Calculated properties

We ran rev-vdW-DF2//r2SCAN+rVV10 on the reaction Hf(NMe2)2* + 2 F* → Hf vacancy + HfF2(NMe2)2(g) at a top Hf atom (originally bonded to 6 F) on amorphous HfF<sub>4</sub> model (1.39 nm² cell) (remark: not checked against measurements; one site of one small amorphous model) and found that its etch product desorption energy is 2.47 eV.